DFT results

1. reduced-density amorphous InGaZnO4 (ρ = 4.75 g cm⁻³), In atom (with a share of the trapped electrons; neighbours O at 2.16, 2.19 and 2.30 Å; nearest metal In at 2.90 Å; 3.25 Å from the defect) at an O vacancy holding one H (charge -1; as H on metal; the missing O was bonded to 2 In and 1 Ga; nearest metals Ga at 1.8 Å, In at 2.2 Å, Zn at 2.7 Å, Ga at 3.0 Å and In at 3.2 Å): LAK ΔSCF on r2SCAN geometries (remark: not checked against measurements; a learned potential made the glass; it may ionize in a larger cell; metals trap two of the electrons, and in HSE06 such forms are almost never as stable as charge +1; without the cell's charged background, about 0.2 eV higher per unit of positive charge) In 3d binding energy relative to the average for indium in the defect-free film -0.56 eV